formula, symmetry, system, experiment, functional, remark, surface energy per unit area [J m-2]
(100)-oriented orthorhombic ordered Hf0.5Zr0.5O2 surface, "Pmmn, no. 59", 5.4 Å slab, -, DFT-PBE, -, 1.76
(001)-oriented monoclinic GeSi5Ta3 surface, "C2, no. 5", 6.6 Å slab, -, DFT-PBE, -, 2.34
(101)-oriented PbFCl-type OSZr surface, -, 9.3 Å slab, -, DFT-r2SCAN, -, 1.42
(100)-oriented tetragonal Au3Pd surface, "I4/mmm, no. 139", 8.1 Å slab, -, LDA (VWN), doubtful: it includes the strain energy of another functional's geometry, 1.61
ZrNiSi2, Pmn21, "(100) surface, 5.8 Å film", -, MACE-MPA-0 (machine-learned potential), -, 1.57
(010)-oriented orthorhombic ordered Zr0.5Ti0.5O2 surface, "P2_12_12, no. 18", 10.3 Å slab, -, WC, doubtful: it includes the strain energy of another functional's geometry, 1.14
(110)-oriented cubic BiInIr surface, "F-43m, no. 216", 6.8 Å slab, -, PET-OMAD-S (machine-learned potential), -, 0.83
(11-20)-oriented rhombohedral ordered ZnSe0.4Te0.6 surface, "R3m, no. 160", 4.3 Å slab, -, WC, doubtful: it includes the strain energy of another functional's geometry, 0.34
(010)-oriented monoclinic O2Si surface, "Cc, no. 9", 8.8 Å slab, O2Si (phase not stated): mean surface energy = 0.287 J/m², DFT-PBE, -, 1.72
(11-20)-oriented hexagonal CoMn surface, "P-6m2, no. 187", 6.1 Å slab, -, DFT-PBEsol, doubtful, 3.88
Lu4IrCuZn2, R-3m, "(10-10) surface, 6.9 Å film", -, DFT-PBEsol, -, 1.52
(11-20)-oriented rhombohedral AsSb surface, "R3m, no. 160", 14.2 Å slab, -, MACE-MPA-0 (machine-learned potential), -, 0.48
(10-10)-oriented hexagonal CSi surface, "P6_3/mmc, no. 194", 4.9 Å slab, "CSi (hexagonal, P63mc): mean surface energy = 3 J/m²", DFT (LDA), -, 3.21
(110)-oriented monoclinic P2W surface, -, 5.8 Å slab, -, DFT-PBE, doubtful: it includes the strain energy of another functional's geometry, 1.32
(001)-oriented NaCl-type BiSc surface, -, 12.0 Å slab, -, SevenNet-0 (machine-learned potential), -, 0.47
(100)-oriented orthorhombic ordered Cd0.5Zn0.5Te surface, "Pmn2_1, no. 31", 6.8 Å slab, -, DFT-PBE, -, 0.18
(0001)-oriented hexagonal Ag3Au surface, "P6_3/mmc, no. 194", 4.7 Å slab, -, PET-MAD-S 1.6 (machine-learned potential), -, 0.89
InCo, Pm-3m, "(110) surface, 13.0 Å film", -, PET-OMat-S (machine-learned potential), -, 1.02
(100)-oriented MoSi2-type PdTi2 surface, "I4/mmm, no. 139", 6.2 Å slab, -, MEAM (force field), -, 2.79
(0001)-oriented hcp Ag surface, "P6_3/mmc, no. 194", 7.2 Å slab, Ag (Fm-3m): mean surface energy = 1.14 J/m², EAM (force field), -, 0.62
(11-20)-oriented trigonal In2NP surface, "P3m1, no. 156", 3.8 Å slab, -, DFT-PBE, -, 0.41
(001)-oriented B1 LuN surface, -, 11.9 Å slab, -, WC, doubtful: it includes the strain energy of another functional's geometry, 1.32
(110)-oriented L10 GaMn surface, -, 7.6 Å slab, -, DFT-PBE, doubtful: it includes the strain energy of another functional's geometry, 1.39
(001)-oriented monoclinic ordered Hf0.5Ti0.5Si2 surface, "P2/c, no. 13", 8.4 Å slab, -, DFT-PBEsol, -, 2.38
(100)-oriented tetragonal PbSe2Sn surface, "P4/nmm, no. 129", 4.3 Å slab, -, DFT (LDA), doubtful: it includes the strain energy of another functional's geometry, 0.32
(110)-oriented tetragonal AsNb surface, "I4_1md, no. 109", 8.5 Å slab, -, PET-OMAD-S+D3(BJ) (machine-learned potential), -, 2.82
Si3CGe2, I-4m2, "(100) surface, 5.4 Å film", -, DFT (LDA), doubtful: the cell's symmetry or starting geometry may have kept it from a lower structure, 1.21
(110)-oriented orthorhombic S4SnZr surface, "Imma, no. 74", 10.2 Å slab, -, TPSS, doubtful: it includes the strain energy of another functional's geometry, 0.30
(010)-oriented monoclinic Cd5HgSe3Te3 surface, "Cm, no. 8", 6.7 Å slab, -, DFT-r2SCAN, doubtful: it includes the strain energy of another functional's geometry, 0.31
beta-Ga2Se3, Cc, "(010) surface, 17.5 Å film", -, DFT-PBEsol, -, 0.41
(110)-oriented cubic AsLiRh2 surface, "Fm-3m, no. 225", 6.2 Å slab, -, r2SCAN+rVV10, doubtful: it includes the strain energy of another functional's geometry, 1.35
TiGeCSi, P3m1, "(11-20) surface, 3.6 Å film", -, DFT-PBEsol, -, 1.24